According to WC, a (112̄0)-oriented surface of As₄In₅P [R3m, No. 160] (6.4 Å film) has an electron affinity of 4.43 eV.

At the HSEsol level, a (112̄0)-oriented surface of CdHgSe₂ [P3m1, No. 156] (4.4 Å film) shows an electron affinity of 3.83 eV.

At the HSEsol level, the (11-20) surface of SnPbSTe [R3m] (6.6 Å film) shows an electron affinity of 4.02 eV.

At the PW91 level, a (112̄0)-oriented surface of BiIn₂Sb [R3m, No. 160] (9.5 Å film) shows an electron affinity of 3.76 eV.

According to WC, a (112̄0)-oriented surface of SeTeZn₂ [P3m1, No. 156] (8.2 Å film) has an electron affinity of 3.47 eV.

At the DFT-PBE level, a 2D form of ClHf₂PS₂ (remark: doubtful) shows an electron affinity of 5.11 eV.

At the DFT-PBEsol level, the (11-20) surface of Sc2OSSe [P63mc] (3.6 Å film) shows an electron affinity of 4.00 eV.

At the DFT-PBEsol level, a 2D form of BN shows an electron affinity of 1.25 eV.